Computed values

With r2SCAN, we obtain for the phosphorus-aluminum pair (P_{Si}–Al_{Si}) in O4 Si1 Zr1 (#141) (lowest-energy configuration for each charge state) (remark: not checked against measurements) a P_min (q = 0), lowest principal value of the elastic dipole tensor P_ij (P > 0 for expansion) of 3.4 eV, a second-largest principal component of the elastic dipole tensor for charge state 0 (positive if the defect expands the lattice) of 3.4 eV and a largest eigenvalue of the defect force-dipole tensor at charge 0 (positive when the defect expands the lattice) of 6.1 eV.
With r2SCAN, we obtain for the gallium-carbon pair (Ga_{i}–C_{O}) in β-Ga2O3 (#12) (lowest-energy configuration for each charge state) (remark: not checked against measurements) a lowest diagonal component of the elastic dipole tensor in its principal axes, for charge state +1 and a Fermi level at the valence band edge (positive if it swells the crystal) of 17.8 eV, a middle eigenvalue of the elastic dipole tensor, charge state +1, E_F at the valence band maximum (positive for lattice expansion) of 24.1 eV and a highest principal component of the elastic dipole tensor, P_max (charge state +1, Fermi level at the valence band maximum, positive for expansion of the host) of 28.4 eV.
With r2SCAN, we obtain for the fluorine-lanthanum pair (F_{i}–La_{Zr}) in monoclinic ZrO2 (lowest-energy configuration for each charge state) (remark: not checked against measurements) a lowest diagonal component of the elastic dipole tensor in its principal axes, for charge state -2 and a Fermi level at the valence band edge (positive if it swells the crystal) of 16.6 eV, a middle eigenvalue of the elastic dipole tensor, charge state -2, E_F at the valence band maximum (positive for lattice expansion) of 19.5 eV and a highest principal component of the elastic dipole tensor, P_max (charge state -2, Fermi level at the valence band maximum, positive for expansion of the host) of 26.9 eV.
With r2SCAN, we obtain for gold incorporated on the zinc sublattice (Au_{Zn}) in cubic ZnS (lowest-energy configuration for each charge state) (remark: not checked against measurements) a P_min (q = 0), lowest principal value of the elastic dipole tensor P_ij (P > 0 for expansion) of 0.3 eV, a second-largest principal component of the elastic dipole tensor for charge state 0 (positive if the defect expands the lattice) of 3.0 eV and a largest eigenvalue of the defect force-dipole tensor at charge 0 (positive when the defect expands the lattice) of 5.0 eV.
With r2SCAN, we obtain for interstitial iron (Fe_{i}) in θ-Al2O3 (#12) (in the lowest-lying minimum on its diffusion path) (remark: the supercell may bias an open shell's anisotropy; not checked against measurements) a lowest diagonal component of the elastic dipole tensor in its principal axes, for charge state +1 and a Fermi level at the valence band edge (positive if it swells the crystal) of 10.1 eV, a middle eigenvalue of the elastic dipole tensor, charge state +1, E_F at the valence band maximum (positive for lattice expansion) of 15.5 eV and a highest principal component of the elastic dipole tensor, P_max (charge state +1, Fermi level at the valence band maximum, positive for expansion of the host) of 20.9 eV.
Calculations on the vacancy-beryllium pair (V_{As}–Be_{Al}) in cubic AlAs (lowest-energy configuration for each charge state) with r2SCAN (remark: not checked against measurements) yield a lowest diagonal component of the elastic dipole tensor in its principal axes, for charge state -1 and a Fermi level at the valence band edge (positive if it swells the crystal) of -20.0 eV, a middle eigenvalue of the elastic dipole tensor, charge state -1, E_F at the valence band maximum (positive for lattice expansion) of -9.7 eV and a highest principal component of the elastic dipole tensor, P_max (charge state -1, Fermi level at the valence band maximum, positive for expansion of the host) of -5.6 eV.
With HSE06, we obtain for the scandium-carbon pair (Sc_{Si}–C_{Si}) in 4H-SiC (lowest-energy configuration for each charge state) (remark: not checked against measurements) a lowest diagonal component of the elastic dipole tensor in its principal axes, for charge state +1 and a Fermi level at the valence band edge (positive if it swells the crystal) of -7.1 eV, a middle eigenvalue of the elastic dipole tensor, charge state +1, E_F at the valence band maximum (positive for lattice expansion) of -0.6 eV and a highest principal component of the elastic dipole tensor, P_max (charge state +1, Fermi level at the valence band maximum, positive for expansion of the host) of 5.8 eV.
Calculations on the tin-tin pair (Sn_{Hf}–Sn_{Hf}) in baddeleyite-type HfO2 (lowest-energy configuration for each charge state) with HSEsol (remark: the supercell may bias an open shell's anisotropy; not checked against measurements) yield a lowest diagonal component of the elastic dipole tensor in its principal axes, for charge state +1 and a Fermi level at the valence band edge (positive if it swells the crystal) of -4.1 eV, a middle eigenvalue of the elastic dipole tensor, charge state +1, E_F at the valence band maximum (positive for lattice expansion) of 1.3 eV and a highest principal component of the elastic dipole tensor, P_max (charge state +1, Fermi level at the valence band maximum, positive for expansion of the host) of 4.6 eV.
With r2SCAN, we obtain for the nitrogen-lithium pair (N_{O}–Li_{Zn}) in zincite (ZnO) (lowest-energy configuration for each charge state) (remark: not checked against measurements) a lowest diagonal component of the elastic dipole tensor in its principal axes, for charge state -1 and a Fermi level at the valence band edge (positive if it swells the crystal) of -2.6 eV, a middle eigenvalue of the elastic dipole tensor, charge state -1, E_F at the valence band maximum (positive for lattice expansion) of -1.1 eV and a highest principal component of the elastic dipole tensor, P_max (charge state -1, Fermi level at the valence band maximum, positive for expansion of the host) of -1.1 eV.
With r2SCAN, we obtain for the hafnium-beryllium pair (Hf_{Al}–Be_{Al}) in 2H-AlN (lowest-energy configuration for each charge state) (remark: not checked against measurements) a P_min (q = 0), lowest principal value of the elastic dipole tensor P_ij (P > 0 for expansion) of -0.6 eV, a second-largest principal component of the elastic dipole tensor for charge state 0 (positive if the defect expands the lattice) of 6.4 eV and a largest eigenvalue of the defect force-dipole tensor at charge 0 (positive when the defect expands the lattice) of 6.8 eV.
Calculations on Zn on Si's site next to interstitial Cr in diamond cubic Si (Fd-3m) (in its lowest form at each charge) with HSE06 yield a P_min (q = 0), lowest principal value of the elastic dipole tensor P_ij (P > 0 for expansion) of 2.3 eV, a second-largest principal component of the elastic dipole tensor for charge state 0 (positive if the defect expands the lattice) of 6.0 eV and a largest eigenvalue of the defect force-dipole tensor at charge 0 (positive when the defect expands the lattice) of 9.6 eV.
Calculations on N on O's site next to a vacancy of Al in rhombohedral LaAlO3 (R-3c) (in its lowest form at each charge) with HSE06 (remark: rough, as the host's stress is far from linear; not checked against measurements) yield a lowest diagonal component of the elastic dipole tensor in its principal axes, for charge state +2 and a Fermi level at the valence band edge (positive if it swells the crystal) of 5.1 eV, a middle eigenvalue of the elastic dipole tensor, charge state +2, E_F at the valence band maximum (positive for lattice expansion) of 9.5 eV and a highest principal component of the elastic dipole tensor, P_max (charge state +2, Fermi level at the valence band maximum, positive for expansion of the host) of 14.9 eV.